Simulation summary

crystal; space group; case; functional; result
La4NP2Bi; Cmcm; neutral phosphorus vacancy, 32-atom cell; r2SCAN; "average outward displacement of the defect's nearest neighbors 0.034 Å; largest displacement of a host atom 0.344 Å"
K2NaCrH6; Fm-3m; -; r2SCAN; unit-cell edge length a 8.093 Å
Cu2SiSe3; Cc; (010)-oriented surface, 17.4 Å film; PBEsol; ionisation energy 5.1 eV
rhombohedral LaAlO3; R-3c; Hg substituting for Al, 1 in 14; PBEsol; "net spin magnetic moment per cell 1 μB; largest local magnetic moment (spin contribution) 0.242 μB"